Simulation summary

compound	symmetry	functional	result
Sr2DySbO6	P21/c	r2SCAN meta-GGA	C46 5.8 GPa
Fr₂Mn₃S₄	Ibam, No. 72	r2SCAN+rVV10	energy above the hull (EAH) 0.0 meV atom⁻¹; ρ 5.12 g cm⁻³; formation energy per atom including spin-orbit coupling -1.308 eV/atom
TiP₄O₁₂	Pbcn, No. 60	r2SCAN meta-GGA	energy above the hull (EAH) 18 meV atom⁻¹; energy of cohesion 5.51 eV/atom; ρ 2.56 g cm⁻³
MgPd₂Al₂	P4/mbm, No. 127	r2SCAN meta-GGA	plasma frequency 5.29 eV; RMS Fermi velocity 8.64 ×10⁵ m/s; electrical resistivity times electron MFP 15.9 ×10⁻¹⁶ Ω m²; minimum unscreened plasma frequency 5.16 eV; largest principal plasma frequency 5.36 eV; resistivity scaling figure of merit ρλ for the best axis 15.3 ×10⁻¹⁶ Ω m²